Simulation summary

Compound  Symmetry  Case  Theory  Remark  Principal component of A(¹⁷⁷Hf) with the smallest absolute value [MHz]  ¹⁷⁷Hf principal hyperfine coupling constant (middle by magnitude) [MHz]  Largest-magnitude principal value of the ¹⁷⁷Hf hyperfine tensor [MHz]
monoclinic HfO2  P21/c  (H_i + La_Hf) complex, charge +1, spin 1/2, about C1 symmetry, nucleus: Hf with 7 O at 2.03 to 2.23 Å, 3.1 Å from the atom with the most spin  HSE06  the isotropic part lacks core polarization  -7.17  -7.32  -8.27